Simulation summary

| Formula | Case | Theory | Remark | Result |
|---|---|---|---|---|
| the gas-phase dissociative ionization e⁻ + ZrCl4(SMe2) → ZrCl3(SMe2)⁺ + Cl + 2 e⁻ | - | B2GP-PLYP-D3(BJ)//ωB97X-D3(BJ) | not checked against measurements | 0 K thermochemical limit for the reaction 10.83 eV |
| third transition state in the aqueous oxidation of the Ge-Si bond of Ge(SiH3)(OH)2-SiH3 (a cluster model of SiGe) by H2O2 with HF | 3 further explicit waters, etchant at 1 mol/L, its parts already together, multistep oxidation; at this point: Ge-Si breaks and H transfer | ωB97M-V/SMD//B3LYP-D4 | - | WBI(Ge–Si_leaving) 0.62; partial charge on the central Ge from IAO population analysis 0.65 e; IAO partial charge of the leaving silicon atom 0.81 e |
| CH₂C(O)CHC(C)O* + O* -> CHC(O)CHC(C)O* + OH* on Rh (211) | - | harmonic transition-state theory on RPBE//rev-vdW-DF2 | - | log10 of the forward rate constant in site⁻¹ s⁻¹ at 200 °C and unit coverages -6.7; log10 of the forward rate constant in site⁻¹ s⁻¹ at 300 °C and unit coverages -3.3; log10 of the forward rate constant in site⁻¹ s⁻¹ at 400 °C and unit coverages -0.8; log₁₀(k_−1/s⁻¹), reverse step, per site with θ = 1 for each reacting adsorbate, T = 300 °C -1.4 |
| Mo-substituted orthorhombic Pca2_1 HfO₂ (Mo on 12.5% of cation sites) compensated by vacancies on 6.25% of cation sites | stress-free, one quasi-random Hf26Mo4O64 cell, uniform polarization reversal with oxygen crossing the cation planes, through Pbcm | HSE06 on r2SCAN+rVV10 geometries | not checked against measurements | ferroelectric switching energy barrier 156.1 meV per formula unit |
| amorphous SiO₂ with 4.1 OH/nm² | reaction MoF6 → MoF5* + F* at a full inhibitor layer of acetylacetone (enol) (bound by Hacac → C5H7O2* + H*; 0.7 per nm²), 1.45 nm² cell | r2SCAN+rVV10 | not checked against measurements; from a constrained structure, not a true saddle; one patch of a glass that a learned potential made; the slab has a lower form | ETS relative to the separated reactants 0.00 eV; reaction barrier from the adsorbed state 0.74 eV |
| gas-phase dissociative ionization e⁻ + BMe2(OH) → BMe2⁺ + OH + 2 e⁻ | - | B2GP-PLYP-D3(BJ)//ωB97X-D3(BJ) | not checked against measurements | 0 K thermochemical limit for the reaction 12.32 eV |
| bare (10-10)-oriented β-Si₃N₄ surface | surface Si atom (bonded to 3 N, and to Cl of the adsorbate; 0.4 Å above the adsorbate-free surface's top heavy atom; Si-N 1.71 to 1.72 Å, Si-adsorbate Cl 2.06 Å; one of 2 alike) beside reacted HfCl4 (split into Cl2Hf (on N and Si) and 2 × Cl (on Si)), coverage 0.76 per nm² | HSE06 ΔSCF on r2SCAN+rVV10 geometries | its lab check passed, but had no case like this; other products may be lower | Si 2p3/2 XPS peak position on a binding-energy scale zeroed at the adsorbate-free surface's vacuum level and calibrated with one measured line 108.18 eV; ΔBE(Si 2p3/2) vs. the substrate peak 0.74 eV |
| TiCl₄* on rutile TiO₂(110) chlorinated with 2.6 on-top and 2.6 bridging Cl per nm² | coverage 0.87 per nm², intact | RPBE-D3//r2SCAN+rVV10 | not checked against measurements; depends on the slab's thickness | binding energy to the surface (negative if bound) -0.35 eV |
| Si-I | interstitial Ru, charge -1, spin 1/2, about D2d symmetry, nucleus: Si with 4 Si at 2.35 to 2.38 Å and 1 Ru at 2.68 Å, 2.68 Å from the atom with the most spin, mean of 2 alike | HSE06 | the isotropic part lacks core polarization | smallest-magnitude principal value of the ²⁹Si hyperfine tensor -6.20 MHz; ²⁹Si principal hyperfine coupling constant (intermediate in magnitude) -6.46 MHz; largest-magnitude principal value of the ²⁹Si hyperfine tensor -7.11 MHz |
| Sb substituting for Si at the (111) twin boundary in MnP-type NiSi | one solute atom per 1.14 nm² | GGA-PBEsol | not checked against measurements; the cut leaves faces that lie above the crystal's plain ones | Rice-Wang change in work of separation per solute atom, solute at its most stable site on either fracture surface (negative if embrittling) -1.77 eV |
| NH₃-mediated Ge–Si bond hydrolysis in GeH₂(SiH₃)–SiH₃ (SiGe cluster model) in water | 3 further explicit waters, etchant at 1 mol/L, direct path with no adduct | LC-ωPBE-D3(BJ)/SMD//B3LYP-D4 | this method missed its lab check; ωB97M-V's barriers for Ge and SiGe are far above those from measured etch rates | ΔG‡(25 °C, largest rise from reactants or any earlier minimum) 162.6 kJ/mol; log10 of the per-bond transition state theory rate in s⁻¹ at 25 °C in 1 M etchant -15.7 |
| bare Ru(0001) surface | tetrakis(ethylmethylamido)hafnium adsorbed on a full inhibitor layer of butanal (bound by butanal → C4H7O* + ½ H2; 3.8 per nm²), 1.57 nm² cell | rev-vdW-DF2//r2SCAN+rVV10 | not checked against measurements | adsorption energy for molecular (undissociated) adsorption, negative if favorable -0.68 eV |